Simulation summary

HSE06 hybrid DFT run on monoclinic hafnium oxide [P21/c, #14], Ni substitutional on Hf (NiHf), total magnetic moment 1 μB for q = -1 and 2 μB for q = -2 (remark: the spin is unsure; such energies were too low in their lab check) finished: vertical emission energy for radiative capture of an electron by the defect in charge state -1 = 3.00 eV, E_opt (vertical), electron photoionization to the conduction band from charge -2 = 5.32 eV